Computed values

CaCu2GeS4 (space group I-42m); DFT-r2SCAN; shortest Ge–S bond length: 2.22 Å; shortest Cu–S bond length: 2.34 Å; shortest Ca–S bond length: 2.74 Å
C₁₀H₁₀Br₄I₂N₂O₂U (space group P1̄); r2SCAN+rVV10; shortest U–Br bond length: 2.83 Å
KZrTe2 (space group R3m); r2SCAN+rVV10; shortest Zr–Te bond length: 2.94 Å; shortest K–Te bond length: 3.41 Å
BaInSn (space group Imm2); DFT-r2SCAN; shortest In–Sn bond length: 2.90 Å; shortest Ba–In bond length: 3.50 Å
C₂IrTi₄ (space group Cmcm); DFT-r2SCAN; shortest Ti–C bond length: 2.12 Å; shortest Ti–Ir bond length: 2.49 Å
Fe₄ScZr (space group F4̄3m); DFT-r2SCAN; shortest Fe–Fe bond length: 2.49 Å; shortest Sc–Fe bond length: 2.93 Å; shortest Zr–Fe bond length: 2.93 Å
CuFeSe₄ (space group P2₁/c); DFT-r2SCAN; shortest Se–Se bond length: 2.36 Å; shortest Fe–Se bond length: 2.51 Å; shortest Cu–Se bond length: 2.57 Å
Al(OH)₂I·2H₂O (space group C2/c); r2SCAN+rVV10; shortest O–H bond length: 0.96 Å; shortest Al–O bond length: 1.85 Å; shortest H–I bond length: 2.49 Å
Cu4Sn2S5 (space group R-3m); DFT-r2SCAN; shortest Cu–S bond length: 2.24 Å; shortest Sn–S bond length: 2.85 Å
Pt6Zn5Ga (space group Immm); DFT-r2SCAN; shortest Pt–Ga bond length: 2.63 Å; shortest Pt–Zn bond length: 2.64 Å
BiI₆In₂Tl (space group R3); r2SCAN+rVV10; shortest Bi–I bond length: 3.08 Å; shortest Tl–I bond length: 3.36 Å; shortest In–I bond length: 3.45 Å
C₂CrIn₂Ti₃ (space group P3m1); DFT-r2SCAN; shortest Cr–C bond length: 2.03 Å; shortest Ti–C bond length: 2.11 Å; shortest Cr–In bond length: 2.94 Å; shortest Ti–In bond length: 3.02 Å
Br₆CaInRb (space group P3̄1c); r2SCAN+rVV10; shortest In–Br bond length: 2.69 Å; shortest Ca–Br bond length: 2.88 Å; shortest Rb–Br bond length: 3.36 Å
C₆H₉NO₄ (space group P2₁2₁2₁); r2SCAN+rVV10; shortest H–O bond length: 0.98 Å; shortest H–N bond length: 1.02 Å; shortest C–H bond length: 1.09 Å; shortest C–O bond length: 1.24 Å
CoIr₆Ru₅ (space group Immm); DFT-r2SCAN; shortest Ru–Ru bond length: 2.66 Å; shortest Ru–Ir bond length: 2.67 Å; shortest Co–Ir bond length: 2.68 Å; shortest Ir–Ir bond length: 2.68 Å
Ca₃Cu₃Ni (space group C2/m); DFT-r2SCAN; shortest Ni–Cu bond length: 2.38 Å; shortest Cu–Cu bond length: 2.46 Å; shortest Ca–Cu bond length: 2.89 Å; shortest Ca–Ni bond length: 2.92 Å
Bi₄Sr₃Zn₂ (space group C2/m); r2SCAN+rVV10; shortest Zn–Bi bond length: 2.76 Å; shortest Sr–Bi bond length: 3.34 Å
C₂₂H₁₈CuN₁₀O₁₄S₄ (space group P1̄); r2SCAN+rVV10; shortest C–H bond length: 1.08 Å; shortest O–N bond length: 1.22 Å; shortest C–O bond length: 1.26 Å; shortest C–N bond length: 1.30 Å; shortest C–C bond length: 1.37 Å; shortest C–S bond length: 1.72 Å
MnCmO₄ (space group I4₁/amd); r2SCAN+U; shortest Mn–O bond length: 1.69 Å; Cm–O nearest-neighbor distance: 2.38 Å
AmIO (space group P4/nmm); r2SCAN+rVV10; shortest Am–O bond length: 2.32 Å; shortest Am–I bond length: 3.39 Å
F₆MoNa₂ (space group P4₂/mnm); r2SCAN+U; shortest Mo–F bond length: 1.95 Å; shortest Na–F bond length: 2.24 Å
O₁₂ScW₄ (space group C2/m); r2SCAN+U; shortest W–O bond length: 1.90 Å; shortest Sc–O bond length: 2.15 Å
BaCu5P3 (space group Cmcm); DFT-r2SCAN; shortest Cu–P bond length: 2.32 Å; shortest Cu–Cu bond length: 2.44 Å; shortest Ba–P bond length: 3.22 Å
CsGaHSb (space group P3m1); r2SCAN+rVV10; shortest Ga–H bond length: 1.62 Å; shortest Ga–Sb bond length: 2.69 Å; shortest Cs–H bond length: 2.80 Å